DFT results

Task: estimate the PET-MAD-S 1.6 (machine-learned potential) result for rhombohedral intermetallic Sc4LiCu2Zn [R-3m].
Answer: c44 37.62 GPa, Poisson's ratio (Hill) 0.278, longitudinal acoustic velocity (polycrystalline average) 5.495 km/s, polycrystalline transverse sound velocity 3.049 km/s and Debye temperature derived from elastic moduli 387.6 K

Q: What does MACE-MPA-0 (machine-learned potential) give for Mg2La2Sb2C [I4/mmm]?
A: The c44 is 31.07 GPa, the Poisson's ratio (Hill) is 0.245, the longitudinal acoustic velocity (polycrystalline average) is 4.513 km/s, the polycrystalline transverse sound velocity is 2.621 km/s and the Debye temperature derived from elastic moduli is 296.2 K.

Q: What does PET-OMat-S (machine-learned potential) give for trigonal FeZnRbCsH6 [P3m1]?
A: The c44 is 5.68 GPa, the Poisson's ratio (Hill) is 0.255, the longitudinal acoustic velocity (polycrystalline average) is 3.451 km/s, the polycrystalline transverse sound velocity is 1.979 km/s and the Debye temperature derived from elastic moduli is 263.1 K.

Task: estimate the HSEsol result for cubic intermetallic Sc3Sn [Pm-3m].
Answer: c44 43.61 GPa, Poisson's ratio (Hill) 0.414, longitudinal acoustic velocity (polycrystalline average) 4.442 km/s, polycrystalline transverse sound velocity 1.705 km/s and Debye temperature derived from elastic moduli 204.2 K

Task: estimate the HISS result for tetragonal lithium iridium oxide Li4IrO4 [I4/m] (remark: not the ground state).
Answer: c44 32.70 GPa, maximum atom-resolved spin moment 1.619 μB, Poisson's ratio (Hill) 0.300, longitudinal acoustic velocity (polycrystalline average) 4.827 km/s, polycrystalline transverse sound velocity 2.580 km/s and Debye temperature derived from elastic moduli 392.9 K

Task: estimate the SevenNet-0 (machine-learned potential) result for Ti2V3Cu [R-3m].
Answer: c44 37.23 GPa, Poisson's ratio (Hill) 0.373, longitudinal acoustic velocity (polycrystalline average) 5.904 km/s, polycrystalline transverse sound velocity 2.654 km/s and Debye temperature derived from elastic moduli 365.2 K

Task: estimate the EAM (force field) result for Ag6Cu [R-3].
Answer: c44 29.03 GPa, Poisson's ratio (Hill) 0.364, longitudinal acoustic velocity (polycrystalline average) 3.934 km/s, polycrystalline transverse sound velocity 1.817 km/s and Debye temperature derived from elastic moduli 239.4 K

Task: estimate the PET-OMAD-S (machine-learned potential) result for Sn6SSe3Te2 [P3m1].
Answer: c44 44.92 GPa, Poisson's ratio (Hill) 0.280, longitudinal acoustic velocity (polycrystalline average) 3.616 km/s, polycrystalline transverse sound velocity 1.998 km/s and Debye temperature derived from elastic moduli 220.1 K